We ran PBE on GeCSi6 [Pm] ((001) plane strained biaxially by -4.5%) and found that its density of states within about 0.2 eV of the Fermi level is 0.166 states/eV per atom, its energy relative to the unstrained cell is 47.66 meV/atom and its mean in-plane stress, positive in tension is -8.889 GPa.
When GeC [I-4m2] is calculated with PBE (remark: doubtful), the density of states within about 0.2 eV of the Fermi level is 0.165 states/eV per atom.
We ran PBE on TlGeN2 [P6_3/mmc] (at p = 6 GPa) and found that its density of states within about 0.2 eV of the Fermi level is 0.339 states/eV per atom.
When CaSi2 [P6/mmm] (constrained to the BaSi2 lattice) is calculated with PBEsol, the density of states within about 0.2 eV of the Fermi level is 0.560 states/eV per atom, the mean Fermi velocity is 7.248 10⁵ m/s, the elastic constant C11 is 36.82 GPa, the elastic constant C12 is 66.72 GPa, the elastic constant C13 is 5.98 GPa and the elastic constant C33 is 26.65 GPa.
When AgAl [P-6m2] ((0001) plane strained biaxially by +0.8%) is calculated with LDA+SOC, the density of states within about 0.2 eV of the Fermi level is 0.254 states/eV per atom and the mean Fermi velocity is 9.600 10⁵ m/s.
We ran LDA on CoNiCuSn [P2_1/m] (ε_[001] = +1.5%, uniaxial) and found that its density of states within about 0.2 eV of the Fermi level is 1.029 states/eV per atom, its spin polarisation near the Fermi level is -44.95 % and its largest spin moment on one atom is 1.013 μB.
We ran PBEsol on NaCd2 [Fd-3m] and found that its density of states within about 0.2 eV of the Fermi level is 0.336 states/eV per atom.
When Zr2Mo3C3Sn2 [P3m1] is calculated with PBE, the density of states within about 0.2 eV of the Fermi level is 0.682 states/eV per atom.
When anti-NiAs-type NbN is calculated with AM05, the density of states within about 0.2 eV of the Fermi level is 0.316 states/eV per atom and the mean Fermi velocity is 4.124 10⁵ m/s.
We ran PBEsol on ZrNbSi2 [Pmm2] (on the lattice of TiNbSi2) and found that its density of states within about 0.2 eV of the Fermi level is 0.515 states/eV per atom and its mean Fermi velocity is 5.457 10⁵ m/s.
We ran r2SCAN on PtSnO2 [R-3m] and found that its density of states within about 0.2 eV of the Fermi level is 0.361 states/eV per atom and its mean Fermi velocity is 5.267 10⁵ m/s.
We ran PBEsol on ZrH2 [Fm-3m] (constrained to the TiH2 lattice) and found that its density of states within about 0.2 eV of the Fermi level is 0.370 states/eV per atom and its mean Fermi velocity is 3.066 10⁵ m/s.